Computed values

Compound  Symmetry  Theory  Density of states within about 0.4 eV of the Fermi energy [states/eV per atom]
Ag8Cu  P-3m1  HSE06  0.222